{"compound": "Nb4Gd3O3", "space_group": "P2_1/m", "method": "r²SCAN", "maximum on-site magnetic moment [μ_B]": 6.94, "μ0M [T]": 0.00, "spin polarization ratio at the Fermi energy (absolute value) [%]": 0.00, "magnetic energy difference ΔE = E_other − EFM (lowest-energy other order) [meV per magnetic atom]": -53}
{"compound": "Mg2SiB48C2", "space_group": "C222", "method": "r²SCAN", "total magnetic moment per atom [Bohr magnetons per atom]": 0.0}